Simulation summary

According to DFT-PBEsol, Al4 As4 Ga3 In3 P6 (Cm, monoclinic) has a m_h* (harmonic average over directions) of 0.205 m_0.
At the DFT-PBEsol level, Ca1 Pb2 Sr1 Te4 (P2/m, monoclinic) shows a m_h* (harmonic average over directions) of 0.281 m_0.
According to DFT-PBEsol, As2 O8 Sr1 Ti1 (C2/c, monoclinic) (on the lattice of SrTiP2O8) (remark: doubtful) has a m_h* (harmonic average over directions) of 1.387 m_0.
According to vdW-DF-cx, Br1 P1 Pb1 Sr1 (R3m, rhombohedral) (+1% uniaxial strain along [1-100]) has a m_h* (harmonic average over directions) of 0.724 m_0.
At the r2SCAN+D4 level, C10H6F6N2O2 (P-1, triclinic) shows a m_h* (harmonic average over directions) of 5.222 m_0.
According to DFT-r2SCAN, Mg6 S5 Se1 (R3m, rhombohedral) has a m_h* (harmonic average over directions) of 0.764 m_0.
According to r2SCAN+rVV10, antimonyl bromide (P4/nmm, tetragonal) (+1.5% biaxial strain in the (001) plane) has a m_h* (harmonic average over directions) of 0.737 m_0, an E_strain of 4.495 meV atom⁻¹ and a half-trace of the in-plane stress tensor (compression negative) of 2.439 GPa.
According to rMGGAC, B6 C1 Na1 (Amm2, orthorhombic) (+3% biaxial strain in the (001) plane) has a m_h* (harmonic average over directions) of 0.571 m_0.
According to DFT-r2SCAN, InAl3SbAs3 (P3m1) (+2% biaxial strain in the (0001) plane) has a m_h* (harmonic average over directions) of 0.235 m_0, an E_strain of 8.956 meV atom⁻¹ and a half-trace of the in-plane stress tensor (compression negative) of 2.704 GPa.
At the r2SCAN+D3(BJ) level, C2N2Se3 (Pnma) (at 3 GPa) (remark: doubtful) shows a m_h* (harmonic average over directions) of 1.710 m_0.
At the LAK level, CSe2 (P42/mnm) (+0.75% shear strain between [110] and [001]) (remark: doubtful) shows a m_h* (harmonic average over directions) of 0.935 m_0.
At the LMBJ level, Na3TeF (Pm-3m) (+1.5% biaxial strain in the (001) plane) shows a m_h* (harmonic average over directions) of 1.129 m_0.